DFT results

1. Fr2CuCl5 in I4mm: r2SCAN+rVV10 shifted to the HSE06 gap n_∞ 2.30, electronic contribution to the dielectric constant 5.31, long-wavelength refractive-index anisotropy 0.457, birefringence at 589 nm 0.909, E_onset (direct absorption, α = 1/μm) 1.33 eV, computed onset–gap separation (E_onset − E_gap) 0.26 eV
2. LaAcO2Te in I4mm, No. 107: r2SCAN shifted to the HSE06 gap with spin–orbit coupling n_∞ 2.41, electronic contribution to the dielectric constant 5.83, refractive index at a wavelength of 589 nm 2.58, long-wavelength refractive-index anisotropy 0.126, birefringence at 589 nm 0.197, Abbe number 9.6